DFT results

Calculations on WCl5 adsorbed on a full inhibitor layer of bis(dimethylamino)dimethylsilane (bound by SiMe2(NMe2)2 → SiC4H12N* + C2H6N*; 1.1 per nm²) on bare TiN(100) (1.78 nm² cell) with optB88-vdW//r²SCAN+rVV10 (remark: not checked against measurements) yield a molecular adsorption energy (negative if bound) of -2.94 eV.
With optB88-vdW//r²SCAN+rVV10, we obtain for bis(ethylcyclopentadienyl)ruthenium adsorbed on a full inhibitor layer of (diethylamino)trimethylsilane (bound by SiMe3(NEt2) → SiC7H18N* + ½ H2; 1.9 per nm²) on clean ruthenium (0001) surface (cell footprint 1.57 nm²) (remark: not checked against measurements) a molecular adsorption energy (negative if bound) of -0.81 eV.
Calculations on MoO2Cl2 adsorbed on a full inhibitor layer of (dimethylamino)trimethylsilane (bound by SiMe3(NMe2) + H* → SiC3H9* + C2H7N; 2.3 per nm²) on hydroxylated rutile SnO2(110), with 4.7 terminal OH and 4.7 bridging OH per nm² (1.29 nm² cell) with r²SCAN+rVV10 (remark: not checked against measurements; sensitive to the slab's thickness) yield a molecular adsorption energy (negative if bound) of -0.38 eV.
Calculations on H2 adsorbed on amorphous MoO3 with 4.1 OH per nm² (a model of molybdenum's native oxide), carrying the product of O-H* + Ru(tmm)(CO)3 → O-Ru(CO)3(tmm·H)* (cell footprint 1.46 nm²) with optB88-vdW//r²SCAN+rVV10 (remark: not checked against measurements; one patch of a glass that a learned potential made) yield a molecular adsorption energy (negative if bound) of -0.21 eV.
With optB88-vdW//r²SCAN+rVV10, we obtain for tetrakis(dimethylamido)hafnium adsorbed on a full inhibitor layer of (dimethylamino)dimethyl(octyl)silane (bound by SiMe2(nOct)(NMe2) → SiC11H26N* + CH3*; 1.3 per nm²) on clean tungsten (110) surface (cell footprint 1.48 nm²) (remark: not checked against measurements; its electronic state is in doubt) a molecular adsorption energy (negative if bound) of -1.08 eV.
With RPBE//r²SCAN+rVV10, we obtain for bis(ethylcyclopentadienyl)ruthenium adsorbed on pristine NiSi(010) in the Pnma setting, where b is the smallest lattice parameter (cell footprint 1.13 nm²) (remark: not checked against measurements; crowded by its periodic images; the adsorbed molecule has a nearly broken bond; the slab has a lower form) a molecular adsorption energy (negative if bound) of 0.49 eV.
With rev-vdW-DF2//r²SCAN+rVV10, we obtain for H2 adsorbed on Si(100)-(2×1), with one H on each dimer atom, carrying the product of RuO4 → RuO3* + O* (with further changes of bonds, opening one of the surface's Si-Si bonds, with one of its O inserted into a bond of the surface) (cell footprint 1.18 nm²) (remark: not checked against measurements; the precursor's own reaction is doubtful; the reference surface relaxed to a lower form) a molecular adsorption energy (negative if bound) of -0.07 eV.
Calculations on RuO4 adsorbed on a full inhibitor layer of butyltrihydroxysilane (bound by Si(nBu)(OH)3 → SiC4H11O3* + ½ H2; 5.4 per nm²) on bare Cu(111) (1.48 nm² cell) with rev-vdW-DF2//r²SCAN+rVV10 (remark: not checked against measurements; the reference layer relaxed to a lower form) yield a molecular adsorption energy (negative if bound) of -0.37 eV.
Calculations on bis(ethylcyclopentadienyl)ruthenium adsorbed on a full inhibitor layer of (dimethylamino)trimethylsilane (bound by SiMe3(NMe2) → SiC5H14N* + ½ H2; 2.0 per nm²) on clean rhodium (111) surface (cell footprint 0.99 nm²) with r²SCAN+rVV10 (remark: not checked against measurements; crowded by its periodic images; r2SCAN+rVV10's magnetism here may be an artefact) yield a molecular adsorption energy (negative if bound) of -1.10 eV.
With optB88-vdW//r²SCAN+rVV10, we obtain for MoCl5 adsorbed on a full inhibitor layer of octylphosphonic acid (bound by OctPO3H2 + OH* → PC8H18O3* + H2O; 4.1 per nm²) on amorphous SiO2 with 4.1 OH per nm² (1.45 nm² cell) (remark: not checked against measurements; one patch of a glass that a learned potential made; the slab has a lower form) a molecular adsorption energy (negative if bound) of -0.74 eV.
Calculations on HfCl4 adsorbed on a full inhibitor layer of aniline (bound by aniline → C6H6N* + H*; 2.7 per nm²) on bare a-Al₂O₃ (cell footprint 1.11 nm²) with r²SCAN+rVV10 (remark: not checked against measurements; one patch of a glass that a learned potential made) yield a molecular adsorption energy (negative if bound) of -1.24 eV.
Calculations on bis(ethylcyclopentadienyl)ruthenium adsorbed on a full inhibitor layer of (dimethylamino)trimethylsilane (bound by SiMe3(NMe2) + H* → SiC3H9* + C2H7N; 2.8 per nm²), less one molecule per cell, on hydroxylated (0001) surface of wurtzite ZnO with 5.6 bridging OH groups per nm² (cell footprint 1.44 nm²) with r²SCAN+rVV10 (remark: not checked against measurements; the polar slab has an unscreened field) yield a molecular adsorption energy (negative if bound) of -1.04 eV.
With rev-vdW-DF2//r²SCAN+rVV10, we obtain for HfCl4 adsorbed on a full inhibitor layer of acetylacetone (enol) (bound by Hacac + OH* → C5H7O2* + H2O; 2.8 per nm²), less one molecule per cell, on wurtzite CoO(0001) with 5.7 bridging OH per nm² (a model of cobalt's native oxide) (1.40 nm² cell) (remark: not checked against measurements; includes a rearrangement of the surface; this method nearly closes the oxide's gap) a molecular adsorption energy (negative if bound) of -2.96 eV.
With HSE06-D3(BJ)//r²SCAN+rVV10, we obtain for MoF6 adsorbed on hydroxylated monoclinic HfO₂(-111) surface with 2.3 terminal and 2.3 bridging OH groups per nm² (cell footprint 1.31 nm²) (remark: not checked against measurements; includes a rearrangement of the surface; the adsorbed molecule has a nearly broken bond; the reference surface relaxed to a lower form) a molecular adsorption energy (negative if bound) of -2.52 eV.
With rev-vdW-DF2//r²SCAN+rVV10, we obtain for bis(ethylcyclopentadienyl)ruthenium adsorbed on bare Ta(110) (1.23 nm² cell) (remark: this method missed its lab check on desorption; the adsorbed molecule has a nearly broken bond) a molecular adsorption energy (negative if bound) of -3.91 eV.
With ωB97M-V//r²SCAN+rVV10, we obtain for H2 adsorbed on β-Si3N4(0001) with 6.0 OH and 6.0 NH per nm², carrying the product of Mo(cht)(CO)3 → Mo(cht)(CO)2* + CO (cell footprint 1.50 nm²) (remark: not checked against measurements; the precursor's own reaction is doubtful; the slab has a lower form) a molecular adsorption energy (negative if bound) of -0.09 eV.
With HSE06-D3(BJ)//r²SCAN+rVV10, we obtain for RuO4 adsorbed on Si₀.₅Ge₀.₅(100) with OH on each dimer's Si and H on its Ge, on alternate sides of the row (cell footprint 1.22 nm²) (remark: not checked against measurements; a lower, reacted state exists; an electron probably moves on adsorption; one random arrangement of the alloy) a molecular adsorption energy (negative if bound) of -0.72 eV.
Calculations on H2 adsorbed on hydroxylated monoclinic ZrO2(-111), with 4.5 bridging OH per nm², carrying the product of O-H* + MoOF4 → O-MoOF3* + HF (1.33 nm² cell) with rev-vdW-DF2//r²SCAN+rVV10 (remark: not checked against measurements; includes a rearrangement of the surface) yield a molecular adsorption energy (negative if bound) of -0.09 eV.
With rev-vdW-DF2//r²SCAN+rVV10, we obtain for tetrakis(dimethylamido)titanium adsorbed on amorphous RuO₂ film on Ru(0001) bearing 3.8 OH/nm² (model of the native oxide on Ru) (cell footprint 1.57 nm²) (remark: not checked against measurements; includes a change of the surface's moments; includes a rearrangement of the surface; its electronic state is in doubt; one patch of a glass that a learned potential made) a molecular adsorption energy (negative if bound) of -2.65 eV.
With r²SCAN+rVV10, we obtain for MoF6 adsorbed on clean tungsten-terminated WC(0001) (cell footprint 0.88 nm²) (remark: not checked against measurements) a molecular adsorption energy (negative if bound) of -2.76 eV.
With optB88-vdW//r²SCAN+rVV10, we obtain for H2 adsorbed on amorphous Ta2O5 with 4.7 OH per nm², carrying the product of Ru(chd)(CO)3 → Ru(chd)(CO)2* + CO (1.27 nm² cell) (remark: not checked against measurements; one patch of a glass that a learned potential made; the precursor's own reaction is doubtful; the slab has a lower form) a molecular adsorption energy (negative if bound) of -0.11 eV.
Calculations on tricarbonyl(cycloheptatriene)molybdenum adsorbed on a full inhibitor layer of acetic acid (bound by AcOH → C2H3O* + O* + ½ H2; 3.9 per nm²) on bare Mo(110) (1.54 nm² cell) with optB88-vdW//r²SCAN+rVV10 (remark: not checked against measurements) yield a molecular adsorption energy (negative if bound) of -0.93 eV.
Calculations on (2,4-dimethylpentadienyl)(ethylcyclopentadienyl)ruthenium adsorbed on amorphous WO3 with 4.1 OH per nm² (a model of tungsten's native oxide) (1.46 nm² cell) with optB88-vdW//r²SCAN+rVV10 (remark: not checked against measurements; one patch of a glass that a learned potential made) yield a molecular adsorption energy (negative if bound) of -1.21 eV.
Calculations on MoO2Cl2 adsorbed on a full inhibitor layer of butanal (bound by butanal → C4H7O* + ½ H2; 5.4 per nm²) on clean platinum (111) surface (cell footprint 1.67 nm²) with optB88-vdW//r²SCAN+rVV10 (remark: not checked against measurements; the reference layer relaxed to a lower form) yield a molecular adsorption energy (negative if bound) of -0.49 eV.